{"compound": "intermetallic CoRh₂In", "space_group": "No. 225", "method": "MACE-MPA-0 (machine-learned potential)", "volume per atom [A^3/atom]": 15}
{"compound": "GdTeSe₂O", "space_group": "No. 129", "system": "[100], [001] shear strain component = +1.2%", "method": "GGA-PBEsol", "density of states within about 0.2 eV of the Fermi energy [states/eV per atom]": 0.141, "spin polarization near the Fermi level [%]": 0.43, "largest atomic spin magnetic moment [μ_B]": 6.854, "strain energy per atom [meV atom⁻¹]": 0.167, "σ_shear [GPa]": 0.214}
{"compound": "Ga2AlAsP4", "space_group": "Amm2", "method": "MACE-MPA-0 (machine-learned potential)", "softest optical mode frequency at q = 0 (negative if unstable) [cm^-1]": 46.65}
{"compound": "Ti₂N (titanium nitride)", "space_group": "No. 164", "method": "HSE06 hybrid DFT", "density of states within about 0.2 eV of the Fermi energy [states/eV per atom]": 0.701, "average Fermi velocity [10⁵ m/s]": 3.084}